First-principles data

According to r²SCAN+rVV10, a surface O atom (bonded to Ga, and to Si of the adsorbate; 0.5 Å above the adsorbate-free surface's top heavy atom) beside reacted SiH2Cl2 (split into ClH2Si (on O and Zn) and Cl (on Ga)) on clean amorphous InGaZnO4 (coverage 0.86 per nm²) (remark: one small patch, and a learned potential made the glass; other products may be lower) has an O-Ga bond distance of 1.81 angstrom and a d(O–Si_ads) of 1.59 angstrom. According to DFT-r2SCAN, silicon dioxide (space group P3121) (α-quartz structure, in hydrostatic tension) has a mean stress σ_m in hydrostatic tension at 0.8% mean normal strain of 0.86 GPa, a mean stress σ_m in hydrostatic tension at 2% mean normal strain of 1.97 GPa, a mean stress σ_m in hydrostatic tension at 3% mean normal strain of 2.72 GPa, a mean stress σ_m in hydrostatic tension at 3.5% mean normal strain of 3.21 GPa and a mean stress σ_m in hydrostatic tension at 3.8% mean normal strain of 4.08 GPa.